Calculated properties

Formula & Space group & Case & Method & Total magnetization of the cell [μ_B] & Maximum local spin moment [μ_B] \\
\hline
CuCoNiO$_4$ & Imma, No. 74 & neutral vacancy on the Cu sublattice, calculated in a cell of 28 atoms & HISS & 1 & 0.956 \\
Rb$_2$UO$_4$ & I4/mmm, No. 139 & neutral Rb self-interstitial, calculated in a cell of 35 atoms & TM & 1 & 0.222 \\